DFT results

An O atom (bonded to 2 In and 1 Zn; to 3 In and 1 Zn without the defect; 2.74 Å from the defect) at an O vacancy (charge 0; the missing O was bonded to 2 In, 1 Ga and 1 Zn; nearest metals Ga at 1.5 Å, Zn at 2.2 Å, In at 2.3 Å, In at 2.8 Å and Ga at 3.3 Å) in a-InGaZnO₄ obtained at a quenching rate of 270 K ps⁻¹ was studied in DFT (r2SCAN) (remark: such values missed their lab check; a learned potential made the glass), where its ¹⁷O C_Q equals -3.03 MHz and its EFG asymmetry parameter η equals 0.35.